formula & symmetry & functional & calculated lowest direct band-gap energy E$_{dir}$ [eV] \\
\hline
BaHfO$_{6}$SrTi & P4/nmm & DFT (PBE) & 1.816 \\